Simulation summary

Hf(HN(CH3)2)(N(CH3)2)Cp(NH) adsorbed on Hf/N-terminated HfN(100); rev-vdW-DF2 (remark: some starts fell apart, so it may be short-lived); d_max(Hf-C) within the adsorbate: 2.61 Å; maximum C–C bond distance in the adsorbate: 1.54 Å